First-principles data

1. Li3AuH4O4 [Cm]: PBE+D3(BJ) unit-cell edge length a 10.57 Å, cell length b 6.554 Å, c 3.075 Å, D$_{calc}$ 4.458 g/cm^3, mean nearest-neighbor separation 1.324 Å, conventional unit-cell parameter β 90.30 °
2. InGaNAs [R3m]: DFT (PBEsol) unit-cell edge length a 3.754 Å, c 18.51 Å
3. HgGeSb$_2$ [R3m], silicon replacing antimony (next to 3 Ge and 1 Hg), Si doping level: 25%: DFT (PBEsol) unit-cell edge length a 4.213 Å, c 22.49 Å, average distance from the dopant site to its 4 nearest neighbors 2.519 Å, relative change in volume per atom -8.963 %
4. TiNiSi4 [R-3m]: DFT (PBEsol) unit-cell edge length a 3.641 Å, c 22.65 Å
5. Ga2SbAs [P-4m2]: DFT (LDA) unit-cell edge length a 4.133 Å, c 17.46 Å
6. 15R-carborundum, boron replacing silicon (site 3 of 5), 1 of 20 replaced: DFT (PBE) unit-cell edge length a 3.077 Å, c 37.80 Å, average distance from the dopant site to its 4 nearest neighbors 1.769 Å, relative change in volume per atom -1.627 %
7. SiGe [P3m1]: DFT (PBEsol) unit-cell edge length a 3.929 Å, c 9.626 Å, D$_{calc}$ 3.899 g/cm^3, mean nearest-neighbor separation 2.397 Å, shortest distance between non-H atoms 2.387 Å
8. BaPb3 [R-3m]: DFT (r2SCAN) unit-cell edge length a 7.393 Å, c 26.10 Å, D$_{calc}$ 9.180 g/cm^3, mean nearest-neighbor separation 3.380 Å, average distance d$_{avg}$ from Pb to the 12 nearest atoms 3.636 Å; vs lab value: a = 7.287, c = 25.77 Å (hR9), density = 9.62 g/cm³ (Mg3In type, single crystal, X-ray density, single-crystal X-ray diffraction)